## SrClI (P4/nmm)
r2SCAN results
heat of formation: -2.5 eV atom⁻¹

## LaSbO4 (I41/a)
rev-vdW-DF2 results
heat of formation: -2.5 eV atom⁻¹

## MgCd3Te4 (P3m1)
r2SCAN results
heat of formation: -0.7 eV atom⁻¹

## RuPt2AuAl2 (P-4m2)
r2SCAN+SOC results
heat of formation: -0.3 eV atom⁻¹

## Zn2Ga2Sn2Sb5P (C2)
LDA results
remark: doubtful: it includes the strain energy of another functional's geometry
heat of formation: 0.0 eV atom⁻¹

## CdZn3O4 (Amm2)
TM results
remark: doubtful: the cell isn't fully relaxed
heat of formation: -1.3 eV atom⁻¹

## InAl3AsSb3 (Amm2)
r2SCAN results
heat of formation: -0.3 eV atom⁻¹

## Cd2SnSiAs4 (I-42m)
HSE06 results
heat of formation: -0.2 eV atom⁻¹

## Ba2Sb (Fm-3m)
rSCAN results
heat of formation: -1.0 eV atom⁻¹

## RbKS (F-43m)
r2SCAN results
heat of formation: -1.2 eV atom⁻¹

## Cd2Zn2STe3 (Amm2)
LDA results
remark: doubtful: it includes the strain energy of another functional's geometry
heat of formation: -0.4 eV atom⁻¹

## CaPtGe (Imm2)
r2SCAN results
heat of formation: -1.0 eV atom⁻¹

## TlAuI2 (C2/m)
AM05 results
remark: doubtful: it relaxed to a cell whose proportions differ from the given one's by over 8%
heat of formation: -0.4 eV atom⁻¹

## RhPdZn2 (P4/mmm)
PET-OMAD-S (machine-learned potential) results
heat of formation: -0.5 eV atom⁻¹

## Nb2Ir3 (Immm)
PBEsol results
heat of formation: -0.5 eV atom⁻¹

## Ca6HfS8 (Fm-3m)
optB88-vdW results
heat of formation: -2.3 eV atom⁻¹

## CdBiSbF8 (Cm)
rVV10 results
heat of formation: -2.4 eV atom⁻¹

## MoVIr2 (P4/mmm)
PET-OMat-S (machine-learned potential) results
heat of formation: -0.4 eV atom⁻¹

## SrPd3Au2 (P6/mmm)
SCAN results
remark: doubtful: it includes the strain energy of another functional's geometry
heat of formation: -0.6 eV atom⁻¹

## HgGa2PbBr4 (C2/m)
r2SCAN+SOC results
heat of formation: -0.7 eV atom⁻¹

## AuGaSTe (Cc)
OFR2 results
heat of formation: -0.3 eV atom⁻¹

## RhNiSi2 (P4mm)
AM05 results
heat of formation: -0.7 eV atom⁻¹

## Ru4AlGa3 (Im-3m)
LDA results
heat of formation: -0.4 eV atom⁻¹

## La2ZnHgHf2As6 (Pm)
r2SCAN+D3(BJ)-ATM results
heat of formation: -1.0 eV atom⁻¹